First-principles data

an O vacancy near the interface of Al2O3 on Al0.25Ga0.75N(0001) (1.1 Å into the amorphous Al2O3 from interface 2, the N face, (000-1), of Al0.25Ga0.75N against Al2O3, at a site bonded to 3 Al) was studied in HSE06 (remark: one site in one model; shallow levels aren't counted; a nearby site is lower; a lower state of another sort isn't counted; the defect moves or rebonds away from this site; a lower structure may be missing), where its thermodynamically stable charge state for E_F at the Al0.25Ga0.75N valence band maximum equals 2 e and its stable defect charge state at E_F = E_C of Al0.25Ga0.75N equals 0.00 e.

H_i at the Si3N4/Al0.25Ga0.75N interface for both polarities of Al0.25Ga0.75N (1.2 Å into the Al0.25Ga0.75N from interface 1, the metal face, (0001), of Al0.25Ga0.75N against Si3N4, bonded to 1 N at charge +1, bonded to 2 Al + 1 Ga at charge -1) was studied in r2SCAN (remark: one site in one model; shallow levels aren't counted; its depth differs with its charge), where its thermodynamically stable charge state for E_F at the Al0.25Ga0.75N valence band maximum equals 1 e and its stable defect charge state at E_F = E_C of Al0.25Ga0.75N equals -1 e.